La$_4$BiO$_4$(SO$_4$)(OH)S$_2$ in P2$_1$/c, No. 14; DFT (r2SCAN); net magnetic moment μ 0.0 μ_B/atom